We ran HSE06 hybrid DFT on Cd3IrTa4 in Pmmm and found that its average DOS within approximately ±0.2 eV of the Fermi level is 0.341 states/eV per atom.
We ran BEEF-vdW on Co3NiSi4Y2 in C222 and found that its average DOS within approximately ±0.2 eV of the Fermi level is 0.705 states/eV per atom.
We ran DFT-LDA on Al3CoCu2LiScTa in Pm and found that its average DOS within approximately ±0.2 eV of the Fermi level is 0.725 states/eV per atom.
We ran AM05+SOC on Hf2S6V in R-3 (external pressure of 3 GPa) (remark: doubtful) and found that its average DOS within approximately ±0.2 eV of the Fermi level is 0.492 states/eV per atom.
We ran DFT (PBEsol) on D023 InPd3 ((001) biaxial strain, ε = +0.5%) (remark: doubtful: the average over energy may be far from the value at the Fermi level itself, and can even change the other way) and found that its average DOS within approximately ±0.2 eV of the Fermi level is 0.498 states/eV per atom.
When CaCu4P2 in R-3m is calculated with vdW-DF3-opt2, the average DOS within approximately ±0.2 eV of the Fermi level is 0.205 states/eV per atom.
When Nb3S5Te in P31m is calculated with DFT-LDA, the average DOS within approximately ±0.2 eV of the Fermi level is 0.618 states/eV per atom.
When 1T-SiTe2 in P-3m1 (+1.5% uniaxial strain along [11-20]) is calculated with r2SCAN+D3(BJ), the average DOS within approximately ±0.2 eV of the Fermi level is 0.387 states/eV per atom, the mean carrier speed at the Fermi energy is 5.062 10⁵ m/s, the energy relative to the unstrained structure is 0.750 meV atom⁻¹ and the uniaxial stress (tension positive) is 0.620 GPa.
We ran r2SCAN-L on C5Nb4 in I4/m and found that its average DOS within approximately ±0.2 eV of the Fermi level is 0.404 states/eV per atom.
We ran mBEEF on As2GaNi7 in I4/mmm ((001) biaxial strain, ε = -1%) and found that its average DOS within approximately ±0.2 eV of the Fermi level is 0.413 states/eV per atom.
When Cu2GaTiS4 in I-4 (on the lattice of Cu2GaAlS4) is calculated with DFT (PBEsol), the average DOS within approximately ±0.2 eV of the Fermi level is 0.354 states/eV per atom, the spin polarization near the Fermi level is 90.80 % and the largest atomic spin magnetic moment is 0.751 Bohr magnetons.
We ran vdW-DF2 on BePb2Se4Zn in Pmmm and found that its average DOS within approximately ±0.2 eV of the Fermi level is 0.466 states/eV per atom.
When Ta3SnC4 in Pm is calculated with WC, the average DOS within approximately ±0.2 eV of the Fermi level is 0.463 states/eV per atom.
We ran DFT-LDA on Al8Ir in I4/mmm and found that its average DOS within approximately ±0.2 eV of the Fermi level is 0.442 states/eV per atom.
When Nb6MoOs in Pmmm is calculated with r2SCAN+rVV10, the average DOS within approximately ±0.2 eV of the Fermi level is 0.631 states/eV per atom.
When Al5RhZr in P4/mmm ((100) biaxial strain, ε = -1.6%) is calculated with r2SCAN meta-GGA, the average DOS within approximately ±0.2 eV of the Fermi level is 0.293 states/eV per atom, the energy relative to the unstrained structure is 8.402 meV atom⁻¹ and the mean in-plane stress σ_∥ (positive = tensile) is -4.984 GPa.
We ran HISS on InPdTi6 in Pm-3 (external pressure of 1.5 GPa) and found that its average DOS within approximately ±0.2 eV of the Fermi level is 0.545 states/eV per atom.
When NiRhTa4 in I422 (in the unit cell of Ta4RhSn) is calculated with r2SCAN meta-GGA, the average DOS within approximately ±0.2 eV of the Fermi level is 0.916 states/eV per atom, the arithmetic mean of the Voigt and Reuss shear moduli is 53.04 GPa, the modulus of elasticity (Hill average) is 141.4 GPa, the elastic stiffness constant C11 is 222.3 GPa, the elastic stiffness constant C12 is 137.7 GPa and the elastic stiffness constant C13 is 71.52 GPa.
We ran OFR2 on Br6MgV in R-3 ((0001) biaxial strain, ε = +3%) and found that its average DOS within approximately ±0.2 eV of the Fermi level is 0.562 states/eV per atom, its spin polarization near the Fermi level is 99.74 % and its largest atomic spin magnetic moment is 1.280 Bohr magnetons.
When AgCu7 in P2/m is calculated with r2SCAN meta-GGA, the average DOS within approximately ±0.2 eV of the Fermi level is 0.263 states/eV per atom.
When Ta4Sb2AsP in P-3m1 is calculated with DFT (PBEsol), the average DOS within approximately ±0.2 eV of the Fermi level is 0.544 states/eV per atom, the arithmetic mean of the Voigt and Reuss shear moduli is 42.47 GPa, the modulus of elasticity (Hill average) is 116.7 GPa, the elastic stiffness constant C11 is 175.9 GPa, the elastic stiffness constant C12 is 142.7 GPa and the elastic stiffness constant C13 is 141.9 GPa.
We ran DFT (PBEsol) on CrV3C2N2 in P-6m2 and found that its average DOS within approximately ±0.2 eV of the Fermi level is 0.710 states/eV per atom, its spin polarization near the Fermi level is -7.74 % and its largest atomic spin magnetic moment is 0.253 Bohr magnetons.
We ran r2SCAN+D3(BJ) on MoReS6Ti in Cm (uniaxial strain ε = +2.4% along [100]) and found that its average DOS within approximately ±0.2 eV of the Fermi level is 0.172 states/eV per atom, its energy relative to the unstrained structure is 0.905 meV atom⁻¹ and its uniaxial stress (tension positive) is 0.697 GPa.
When CrMg6 in Fm-3m is calculated with MS-PBEl (remark: not the ground state), the average DOS within approximately ±0.2 eV of the Fermi level is 0.442 states/eV per atom and the largest atomic spin magnetic moment is 3.861 Bohr magnetons.